PBEsol ΔSCF on r2SCAN+rVV10 geometries predicts that an N atom (in C4H14N3Sn; bonded to 2 H and Sn; accepting an H bond from O) of the adsorbed product of the step O-Sn(NMe2)3* + NH3 → O-Sn(NH2)(NMe2)2* + HNMe2 (earlier: Sn(NMe2)4 binds at O-H and loses NMe2 as HNMe2) on (101)-oriented α-cristobalite SiO2 with a single-silanol surface concentration of 4.9 × 10¹⁴ cm⁻² (coverage 0.61 per nm²) (remark: not checked against measurements; the product may have lower forms) has a N 1s binding energy shift relative to N bonded to 3 H in gas-phase NH3 of -0.78 eV.